FeAsP in P2/m; RPA@r²SCAN; formation energy from the elements: -0.3 eV/atom
WMoS4 in P-6m2; rev-vdW-DF2; formation energy from the elements: -1.0 eV/atom
ScLiCs₂Cl₆ in Fm3̄m; TPSS; formation energy from the elements: -2.1 eV/atom
Au2Pb5 in R-3m; MACE-MPA-0 (machine-learned potential); formation energy from the elements: 0.0 eV/atom